First-principles data

We ran HSE06 hybrid DFT on the W-vacancy pair (W_Hf–v_O) in ZrHfO4 (Pc) (ordered alloy, ground-state structure in each charge state) (remark: the supercell may bias an open shell's anisotropy; it may have changed its form; not checked against measurements) and found that its CTL (+4/+3) referenced to the valence band edge, +2% in-plane biaxial strain on (001) is 3.085 eV.